crystal; symmetry; theory; result
SmRh4B4; P4_2/nmc; r2SCAN meta-GGA; "σ_abs/V for a small spherical nanoparticle in water at λ = 400–700 nm 14 μm²/μm³; σ_abs/V for a small spherical nanoparticle in water at λ = 700–1350 nm 5.0 μm²/μm³"
WPdPt; Imm2; r2SCAN meta-GGA; "N_5d(EF) of W in states/(eV·W atom) 0.85; N_4d(EF) of Pd in states/(eV·Pd atom) 0.27; N_5d(EF) of Pt in states/(eV·Pt atom) 0.30"
RbKCaCl4; I4mm; r²SCAN+rVV10; "mean net atomic charge of Rb from Bader analysis 0.88 e; mean net atomic charge of K from Bader analysis 0.89 e; mean net atomic charge of Ca from Bader analysis 1.57 e; mean net atomic charge of Cl from Bader analysis -0.84 e"
NbCoNi2; P4/mmm; r2SCAN meta-GGA; "mean Bader atomic volume of niobium 12.1 Å³; mean Bader atomic volume of cobalt 11.8 Å³; mean Bader atomic volume of nickel 11.8 Å³"
SrMnF4; I4_1/a; r²SCAN+U; conduction-band effective mass 0.55 m0
Mn2InPaO6; R3; r²SCAN+U; atomic volume 13 Å3/atom
CrMnGaC; R3m; r2SCAN meta-GGA; "real part ε1 of the complex permittivity for 633 nm light 12; dielectric loss factor ε″ at 633 nm wavelength 33"
Rb2K3AuP2; P6_3/mmc; r²SCAN+rVV10; formation enthalpy -0.5 eV per atom
Au3Zn7; C2/m; r2SCAN meta-GGA; density of states at the Fermi energy including spin-orbit interaction 0.23 per eV per atom
barysilite (Pb8MnSi6O21); -; HSE06 hybrid DFT; "calculated smallest direct band-gap energy Eg,dir 3.82 eV; calculated Eg (with SOC) 3.70 eV"
La3RhO6; R-3; r2SCAN meta-GGA; bulk modulus B 126 GPa
SrMgCu2; Pmmn; r2SCAN meta-GGA; "unscreened plasma frequency 5.25 eV; root-mean-square Fermi velocity 7.22 ×10⁵ m/s; bulk resistivity × electron mean free path 13.5 ×10⁻¹⁶ Ω m²; lowest plasma frequency ωp 3.27 eV; largest principal plasma frequency 6.32 eV; resistivity scaling figure of merit ρλ for the best axis 9.70 ×10⁻¹⁶ Ω m²"